DFT results

crystal	space group	theory	average volume per atom [Å³ per atom]
Mg2Cd3STe4	R3m	PBEsol	31.6
TaMoS3Se	Cm	rVV10	19.8
Pd5Pt3Zn3	Cm	PBEsol	14.4
HoB12	Fm-3m	PBEsol+U	7.9